Crystal & System & Functional & Remark & Harmonic wavenumber of the lowest mode in the band [cm⁻¹] & Highest harmonic frequency in the band [cm⁻¹] \\
\hline
α-cristobalite SiO$_2$(101) with a single-silanol density of 4.9 nm⁻² & band of the symmetric C-H stretch of CH3 bonded to O (3 modes per cell) at the reacting site before the step O-Hf(OMe)3* + H2O → O-Hf(OH)(OMe)2* + MeOH (earlier: Hf(OMe)4 monomer binds at O-H and loses OMe as MeOH), 1.6 nm² cell & r²SCAN+rVV10 & such values missed their lab check in r2SCAN+rVV10 & 2985 & 2991 \\